formula & space group & system & theory & remark & result \\
\hline
amorphous InGaZnO$_4$ with 6.9 OH groups/nm² & - & surface Ga atom (bonded to 3 O, and to C of the adsorbate; 1.9 Å below the adsorbate-free surface's top heavy atom) beside reacted AlMe3 (split into C2H6Al (on O) and CH3 (on Ga)), coverage 0.86 per nm² & HSE06 ΔSCF on r²SCAN+rVV10 geometries & its lab check passed, but had no case like this; one small patch, and a learned potential made the glass; the surface is metastable, as it has a lower form; its calibration, in a metal, may not carry over; other products may be lower & Ga 2p3/2 XPS binding energy referred to the vacuum level of the surface before adsorption and calibrated to a single measured peak 1121.70 eV \\
α-Al2O3 & R-3c & Cl on O's site next to a vacancy of Al, charge -1, spin 1/2, about C1 symmetry, nucleus: Al with 6 O at 1.85 to 1.97 Å, 3.01 Å from the atom with the most spin & DD-PBE0 on HSE06 geometries & the isotropic part lacks core polarization & isotropic hyperfine parameter a for ²⁷Al -2.31 MHz; axial hyperfine coupling constant b of ²⁷Al with A∥ = a + 2b 0.70 MHz \\
Mo(110) (clean surface) & - & reaction aniline → C6H6N* + H* (by C-H scission), 1.12 nm² cell & rev-vdW-DF2//r²SCAN+rVV10 & r2SCAN+rVV10 missed its lab check on barriers & surface reaction barrier starting from the adsorbed state 0.87 eV; transition-state energy relative to the separated reactants -2.29 eV \\
reaction [BiF(H2O)7]²⁺ ⇌ [BiF(OH)(H2O)3]⁺ + 3 H2O + H⁺ in aqueous solution & - & - & ωB97M-V/C-PCM//B3LYP-D4 with no outer waters and a literature proton hydration energy & the same calculation in ωB97M-V/SMD missed its lab check & negative base-10 logarithm of the acid dissociation constant at 25 °C -2.8 \\
dimer-reconstructed Si(100)-(2×1) surface with each dimer atom capped by one F & - & etch step (*Si)SiF3 + *Si-F → *Si + *Si + SiF4(g) (SiF4 leaving, with a neighbour's F; once the site has reacted with 2 F2), 1.18 nm² cell & r²SCAN+rVV10 & this method missed its lab check on desorption & reaction energy including product desorption 0.92 eV; product desorption energy 0.43 eV \\
HfO2 & P21/c & baddeleyite structure, axes a < b < c, β = 100°, in compression along [001], other stresses relaxed & r2SCAN & - & change in volume when compressed to 0.8% strain -0.5 %; change in volume when compressed to 2% strain -1.3 %; change in volume when compressed to 4% strain -2.6 %; change in volume when compressed to 6% strain -4.0 %; change in volume when compressed to 8% strain -5.4 %; change in volume when compressed to 10% strain -6.9 % \\
the reaction CN* → C* + N* on Si-terminated NiSi2(111) & - & - & harmonic transition-state theory on rev-vdW-DF2 & this method missed its lab check on barriers; the surface itself rearranges; a lower minimum than the products' lies just after the saddle; a much lower path may exist & log10 of the reverse rate coefficient in s⁻¹ per surface site at 300 °C, for unit coverages of the reacting species 5.8 \\
HN(CH$_3$)$_2$(ads) on CoSi$_2$(110) with Co/Si termination & - & - & optB88-vdW//rev-vdW-DF2 & the same calculation in rev-vdW-DF2 missed its lab check & adsorption energy E$_{ads}$ (negative = bound) -1.30 eV; E$_f$ [CH$_4$(g)/NH$_3$(g)/H$_2$(g) reference] 0.57 eV \\
H absorbed interstitially just under the Si-terminated TaSi$_2$(10$\bar{1}$2) surface & - & 1.0 H atoms/nm², most stable site 2.15 to 4.3 Å deep & rev-vdW-DF2 & - & max. host atom displacement 0.27 Å; energy penalty for host lattice deformation 0.25 eV \\
wurtzite GaN & P63mc & interstitial P & DD-RSH-CAM & a lower state may be missing; this method missed its lab check & lowest thermodynamically stable charge state -1 e \\
polar orthorhombic (Pca21) Hf$_{0.5}$Zr$_{0.5}$O$_2$ with La on 6.25% of the cation sites and compensating vacancies on 1.56% of the O sites & - & clamped to the polar phase's (001) plane at -3% biaxial strain, in its own lowest orientation, one quasi-random Hf15Zr15La2O63 cell & HSE06 on r²SCAN+rVV10 geometries & not checked against measurements & ΔE$_{HOMO}$ relative to the polar Pca2_1 film, aligned at the anions -0.10 eV; conduction band minimum relative to that of the polar Pca21 film (aligned at the anions) -0.26 eV \\
Ca-doped tetragonal (P42/nmc) Hf$_{0.5}$Zr$_{0.5}$O$_2$ with Ca on 6.25% of cation sites and compensating vacancies on 3.12% of O sites & - & clamped to the polar phase's (001) plane at +2% biaxial strain, in its own lowest orientation, one quasi-random Hf15Zr15Ca2O62 cell & r²SCAN+rVV10 & this method missed its lab check; the tetragonal cell is distorted, and is tetragonal only on average & mean static relative permittivity at constant strain 33.2; static κ normal to the film at fixed strain, in-plane fourfold axis 39.7; smallest principal value of ε$_r$^S (static) 24.1; median principal value of the static relative permittivity tensor, constant strain 31.6; largest principal static relative permittivity ε^S 44.0 \\